Calculated properties

| Crystal | Symmetry | Case | Functional | Mean NN distance [angstrom] | Minimum first-shell distance around As [angstrom] | Maximum first-shell bond length around arsenic [angstrom] |
|---|---|---|---|---|---|---|
| zinc-blende GaAs | F-43m | +1.5% biaxial strain in the (110) plane, other dimensions held | GGA-PBE | 2.508 | 2.508 | 2.520 |